Calculated properties

At the SOGGA11 level, Ag₂HgPd₄Zn (Pmma, no. 51) (periodic 2/2 multilayer) shows a V/N of 17 Å^3/atom.
At the TPSSh level, GeS₄Sn (I-4, no. 82) (periodic 1/1 multilayer) shows a V/N of 27 Å^3/atom.
At the r2SCAN+SOC level, Ir₂SSeSn₂ (Pc, no. 7) (periodic 2/2 multilayer) shows a V/N of 20 Å^3/atom.
At the DFT-r2SCAN level, LaRhPdSbAs (P4/nmm) shows a V/N of 21 Å^3/atom.
At the r2SCAN+rVV10 level, Br₂CaPbSe₂Tl₂ (R3m, no. 160) (periodic 1/1 multilayer) shows a V/N of 32 Å^3/atom.
At the DFT (LDA) level, H₂In₂SSe (P-1, no. 2) (periodic 2/2 multilayer) (remark: doubtful: it relaxed to a cell whose proportions differ from the given one's by over 8%) shows a V/N of 21 Å^3/atom.
According to DFT-PBEsol, CaGe₂N₂Sr (P2₁/m, no. 11) (periodic 2/2 multilayer) has a V/N of 17 Å^3/atom.
At the SevenNet-0 (machine-learned potential) level, TiRhCu (Cmcm) (remark: doubtful: it relaxed to a cell whose proportions differ from the given one's by over 8%) shows a V/N of 14 Å^3/atom.